Calculated properties

tetragonal MgLaPd<sub>2</sub>Zn (#119), neutral magnesium vacancy (V<sub>Mg</sub>), 25-atom cell, μ<sub>i</sub> = μ<sub>i</sub>(pure element); rev-vdW-DF2 (remark: doubtful: it includes the strain energy of another functional's geometry); formation energy 1.4 eV
Se (Pm-3m), (111) surface, 9.7 Å film; WC; surface energy 0.3 J/m2; vs lab value: Se (P3121): mean surface energy = 0.291 J/m² (sessile drop)
cubic zirconium monocarbide, zirconium-site rhodium (Rh<sub>Zr</sub>), 1 of 16 replaced; DFT (r2SCAN); lattice constant a 4.690 Å; mean distance from the doped site to its 6 nearest neighbours 2.351 Å; change in volume per atom -1.375 %
hexagonal TaWS<sub>4</sub> (#187), tungsten-site niobium (Nb<sub>W</sub>), 1 of 4 replaced; DFT (LDA); density of states within about 0.4 eV of the Fermi level 0.468 states/eV per atom
Sr2Au2Al (Fdd2); DFT (r2SCAN); volume 27 Å³/atom
tetragonal LaCoGeN (#129); DFT (r2SCAN); density of states within about 0.2 eV of the Fermi level 0.454 states/eV per atom
tetragonal V<sub>2</sub>In (#139); PET-OMAD-S (machine-learned potential); bulk modulus 137 GPa
trigonal ScAl<sub>2</sub>N<sub>3</sub> (#156), neutral aluminum vacancy (V<sub>Al</sub>) (site 2 of 4), 48-atom supercell; DSH; calculated gap between filled and empty levels 2.229 eV; net spin moment of the cell 3 μB; largest spin moment on one atom 0.686 μB
trigonal BaRhBiO<sub>6</sub> (#149), neutral native oxygen interstitial (O<sub>i</sub>), 27-atom cell, μ<sub>i</sub> = μ<sub>i</sub>(pure element); MACE-MPA-0 (machine-learned potential); formation energy 0.2 eV
tetragonal SrPd<sub>2</sub>P<sub>4</sub> (#139); DFT (r2SCAN); density of states within about 0.2 eV of the Fermi level 0.153 states/eV per atom
SrSi2 (R-3m), neutral H interstitial, 24-atom cell, Si-rich; rev-vdW-DF2 (remark: doubtful: it includes the strain energy of another functional's geometry); formation energy 0.2 eV
trigonal MgZn<sub>7</sub>S<sub>4</sub>Se<sub>4</sub> (#156), neutral sulfur vacancy (V<sub>S</sub>) (site 3 of 4), 48-atom cell, μ<sub>i</sub> = μ<sub>i</sub>(pure element); r2SCAN+D3(BJ) (remark: doubtful: it includes the strain energy of another functional's geometry); formation energy 4.5 eV
hexagonal trititanium aluminide (#194), aluminum-site palladium (Pd<sub>Al</sub>), 1 of 6 replaced; DFT (r2SCAN); lattice constant a 5.722 Å; lattice constant c 4.657 Å; mean distance from the doped site to its 12 nearest neighbours 2.864 Å; change in volume per atom -0.326 %
Ca3MgGe8O20 (Pm); rigid-ion Morse (force field); bulk modulus 172 GPa
tetragonal Na<sub>10</sub>AsPO<sub>8</sub>Te<sub>2</sub> (#115); AM05 (remark: doubtful: it includes the strain energy of another functional's geometry); energy of mixing from Na5PO4Te and Na5AsO4Te in the P4/nmm structure 0.765 meV/atom
tetragonal ZrTiCu (#107); hybrid DFT (HSE06); calculated band gap 0.0 eV